rev-vdW-DF2 gives an ordered monolayer of the amine C6H7N (R-NH2 → RNH2*, R = phenyl) on bare CoSi2(111), ending in a Si-Co-Si trilayer (molecules packed at 4.1 per nm², 2 to a cell) (remark: this kind of calculation missed its lab check; such tilts were far too large; not every molecule is bonded to the surface) a tail tilt ⟨θ⟩ from the surface normal of 39 deg.

rev-vdW-DF2 gives an ordered monolayer of the aminosilane C22H49NSi (O-H* + R-SiMe2(NMe2) → O-SiMe2R* + HNMe2, R = octadecyl) on hydroxylated wurtzite ZnO(0001), with 5.6 bridging OH per nm² (molecules packed at 2.22 per nm², 2 to a cell) (remark: this kind of calculation missed its lab check; the polar slab has an unscreened field; such tilts were far too large) a tail tilt ⟨θ⟩ from the surface normal of 65 deg.

rev-vdW-DF2 predicts that an ordered monolayer of the alcohol C4H10O (R-OH → RO* + H*, R = butyl, H* on a surface anion) on clean monoclinic ZrO2(001) (molecules packed at 2.48 per nm², 2 to a cell) (remark: this kind of calculation missed its lab check; such tilts were far too large) has a tail tilt ⟨θ⟩ from the surface normal of 64.5 deg.

rev-vdW-DF2 predicts that an ordered monolayer of the carboxylic acid C13H26O2 (R-COOH → RCOO* + ½ H2, R = dodecyl) on clean Ti(0001) (molecules packed at 3.85 per nm², 2 to a cell) (remark: this kind of calculation missed its lab check; r2SCAN+rVV10's magnetism here may be an artefact; such tilts were far too large; a carboxylate has bent over, and binds through its carbon too; without spin, though the layer may be magnetic) has a tail tilt ⟨θ⟩ from the surface normal of 46.5 deg.

rev-vdW-DF2 predicts that an ordered monolayer of the thiol C6H6S (R-SH → RS* + ½ H2, R = phenyl) on bare (110)-oriented NiAl surface (molecules packed at 4.33 per nm², 2 to a cell) (remark: this kind of calculation missed its lab check; such tilts were far too large) has a tail tilt ⟨θ⟩ from the surface normal of 24 deg.

rev-vdW-DF2 predicts that an ordered monolayer of the alkyne C10H18 (R-C≡CH → RCC* + ½ H2, R = octyl) on bare Ta(110) (3.72 molecules per nm², 2 per cell) (remark: this kind of calculation missed its lab check; such tilts were far too large) has a tail tilt ⟨θ⟩ from the surface normal of 49 deg.

rev-vdW-DF2 gives an ordered monolayer of the thiol C8H18S (R-SH → RS* + ½ H2, R = octyl) on bare (100)-oriented TiC surface (molecules packed at 4.29 per nm², 2 to a cell) (remark: this kind of calculation missed its lab check; such tilts were far too large) a tail tilt ⟨θ⟩ from the surface normal of 46 deg.

rev-vdW-DF2 predicts that an ordered monolayer of the phosphonic acid C4H11O3P (R-PO(OH)2 → RPO3H* + H*, R = butyl, H* on a surface anion) on bare tetragonal SrTiO3(001), TiO2-ended (2.2 molecules per nm², 2 per cell) (remark: this kind of calculation missed its lab check; such tilts were far too large) has a tail tilt ⟨θ⟩ from the surface normal of 64 deg.

rev-vdW-DF2 gives an ordered monolayer of the carboxylic acid C12H25NO2 (R-COOH → RCOO* + ½ H2, R = 11-aminoundecyl) on clean Ru(0001) (molecules packed at 4.54 per nm², 2 to a cell) (remark: this kind of calculation missed its lab check; such tilts were far too large) a tail tilt ⟨θ⟩ from the surface normal of 40 deg.

rev-vdW-DF2 predicts that an ordered monolayer of the phosphonic acid C4H11O3P (R-PO(OH)2 → RPO3* + H2, R = butyl) on clean Rh(111) (molecules packed at 4.6 per nm², 2 to a cell) (remark: this kind of calculation missed its lab check; such tilts were far too large) has a tail tilt ⟨θ⟩ from the surface normal of 41.5 deg.

rev-vdW-DF2 predicts that an ordered monolayer of the carboxylic acid C11H5F17O2 (R-COOH → RCOO* + ½ H2, R = 1H,1H,2H,2H-perfluorodecyl) on bare (110)-oriented RuAl surface (molecules packed at 2.28 per nm², 2 to a cell) (remark: this kind of calculation missed its lab check; r2SCAN+rVV10's magnetism here may be an artefact; such tilts were far too large) has a tail tilt ⟨θ⟩ from the surface normal of 56.5 deg.

rev-vdW-DF2 gives an ordered monolayer of the sulfonic acid C6H6O3S (R-SO3H → RSO3* + H*, R = phenyl, H* on a surface anion) on bare β-Ga2O3(010) (4.37 molecules per nm², 3 per cell) (remark: this kind of calculation missed its lab check; such tilts were far too large) a tail tilt ⟨θ⟩ from the surface normal of 38.3 deg.

rev-vdW-DF2 predicts that an ordered monolayer of the phosphonic acid C18H39O3P (R-PO(OH)2 → RPO3H* + ½ H2, R = octadecyl) on bare W(110) (4.04 molecules per nm², 2 per cell) (remark: this kind of calculation missed its lab check; such tilts were far too large) has a tail tilt ⟨θ⟩ from the surface normal of 44.5 deg.

rev-vdW-DF2 predicts that an ordered monolayer of the carboxylic acid C5H10O2 (R-COOH → RCOO* + H*, R = butyl, H* on a surface anion) on bare anatase TiO2(101) slab (molecules packed at 3.45 per nm², 2 to a cell) (remark: this kind of calculation missed its lab check; such tilts were far too large) has a tail tilt ⟨θ⟩ from the surface normal of 78 deg.